1. Cu (space group #225), dissolved Ir: RPBE on r2SCAN geometries (remark: the same calculation in r2SCAN missed its lab check on differences between solutes) Q_vac (equilibrium, from the most stable site) 2.32 eV